DFT results

| Compound | Space group | System | Functional | Remark | Result |
|---|---|---|---|---|---|
| Sr4Pt3Cu | Pmm2 | - | r2SCAN+rVV10 | - | volume 26.2 Å³/atom |
| (100) CaPd4Ge2 surface | #136 | - | r2SCAN | - | surface energy 1.28 J/m2 |
| Fe3Ni6Ga | #11 | - | r2SCAN | - | bulk modulus 194 GPa |
| (123) Ca3Ag3In8 surface | #71 | - | r2SCAN | - | surface energy 0.76 J/m2 |
| Sr3La4O9 | #9 | - | r2SCAN+U, at the ground state's structure | - | estimated depth of Ce³⁺'s 5d level below the conduction band 0.49 eV |
| CuAu-ordered InGaSb2 | - | - | r2SCAN | - | volume 32.0 Å³/atom |
| (001) Zr6Co2N surface | #12 | - | r2SCAN | - | surface energy 1.70 J/m2 |
| ErFe3Ge2 | P6/mmm | - | r2SCAN | - | shear modulus 78 GPa; Young's modulus 195 GPa |
| Cd2SnSiAs4 | #82 | cobalt incorporated on the silicon sublattice (Co(Si)) | the study of a defect (r2SCAN+rVV10, along one configuration coordinate) | - | width of the defect's emission band at half its height, at 300 K 0.15 eV |
| half-Heusler ZrNiSn | F-43m | (210) surface, no spin | r2SCAN | may be polar | surface energy 2.12 J/m2 |
| (210) TaFeSi surface | #62 | - | r2SCAN | - | surface energy 2.27 J/m2 |
| Bi2AsS2 | #12 | - | r2SCAN+rVV10 | - | formation energy -0.30 eV/atom |